DFT results

formula, symmetry, case, theory, remark, average carrier speed at the Fermi level [×10⁵ m/s]
L12 ScGa3, Pm-3m, crystal structure from r2SCAN, r2SCAN, -, 9.47
theta-TaN, P-6m2, r2SCAN structure, LAK, "its Fermi surface is small, so slight doping could change this greatly", 4.66
LuNiGe3, Cmmm, "r2SCAN-relaxed structure, c < a < b", r2SCAN, -, 7.79
Pd5InSe, P4/mmm, r2SCAN structure, r2SCAN + spin-orbit coupling, -, 4.35